DFT results

Compound  System  Functional  Remark  Result
interstitial Cl in amorphous In-Ga oxide (In:Ga = 1:5)  at a site where it rests at charge -1 as a chloride ion, with Cl bonded to Ga at 2.27 Å, Ga at 2.60 Å, Fermi level at the conduction band minimum, against ½Cl2  HSE06 (relaxed in HSE06)  a learned potential made the glass; not checked against measurements; one site in one model  ΔE_f (charge -1) -0.20 eV
reaction Si(CH3)2(N(CH3)2)* → N(CH3)2* + Si(CH3)2* on W(110)  -  harmonic transition-state theory on r2SCAN+rVV10//rev-vdW-DF2  the same calculation in rev-vdW-DF2 missed its lab check on barriers  200 °C forward rate constant, log10(k/s⁻¹) 6.4; 300 °C forward rate constant, log10(k/s⁻¹) 7.7; 400 °C forward rate constant, log10(k/s⁻¹) 8.6; log10 of the reverse reaction rate per site in s⁻¹ at unit coverages and 300 °C 4.6